Calculations on Hg substituting for Cd at the I2 intrinsic stacking fault on (0001) in CdSe (cadmium selenide) in P63mc, hexagonal (charge state 0, relative to its bulk site) with PBEsol on rescaled r²SCAN geometries (VASP) (remark: not checked against measurements) yield an E_seg (cubic stacking, 0.4 Å from the fault midplane toward the cation face) of -0.009 eV and a site energy E_site in cubic (ABC) stacking at a distance of 3.1 Å from the central plane of the fault in the anion-face direction of -0.003 eV.
Calculations on substitutional Sn solute on the Ag site at a coherent (111) twin boundary in Ag (elemental silver) in Fm-3m, cubic (bulk site taken as the zero of energy) with RPBE on rescaled r²SCAN geometries (VASP) (remark: not checked against measurements) yield a site energy at 0.0 Å from the fault center (hexagonal stacking) of -0.018 eV and a site energy at 2.4 Å from the fault center (cubic stacking) of -0.004 eV.
Calculations on Cu_i at a (110) anti-phase boundary (APB) in GaP (gallium(III) phosphide) in F-43m, cubic (with a lateral rigid-body translation from the ideal structure, +1 charge state, with respect to its preferred site in the bulk) with PBEsol on rescaled r²SCAN geometries (VASP) (remark: not checked against measurements) yield a site energy ΔE with a coordination shell of 3 P and 3 Ga, 1.6 Å from the central plane of the planar defect of 0.029 eV.
Calculations on the solute In on the (111) surface of Co in Fm-3m (unreconstructed, with the B step (close-packed, with a triangular microfacet), on the vicinal (332) surface with terraces 11.3 Å wide, one In per 7.3 Å of step, relative to In in place of a top-layer Co atom in the terrace's middle) with r²SCAN+rVV10 on rescaled PBEsol geometries (remark: not checked against measurements) yield a relative energy of the solute on a step-edge Co lattice site of -0.38 eV, a substitutional site energy at a surface-layer Co position at the step bottom of 1.53 eV, a site energy as a step-attached adatom (extra Co atom referenced to the bulk) of -0.17 eV and an E_site (solute adatom on the terrace, μ_Co = E_bulk per atom) of 0.32 eV.